According to WC, the (11-20) surface of BeSiP2 in R3m (10.8 Å film) (remark: doubtful: it includes the strain energy of another functional's geometry) has a surface energy of 1.05 J/m².

According to AM05, a neutral Si-on-C antisite defect (SiC) in Si2CGe in No. 160 (calculated in a cell of 28 atoms) has a density of states within about 0.4 eV of the Fermi level of 0.263 states/eV per atom.

According to DFT-PBE, ZrTi2Si3O12 in No. 1 has an energy of mixing from TiSiO4 and ZrSiO4 in the P2 structure of -1.636 meV/atom.

According to DFT-PBEsol, SnPbSi2Ge4 in No. 82 (remark: doubtful: it includes the strain energy of another functional's geometry) has an energy of formation of 0.10 eV per atom.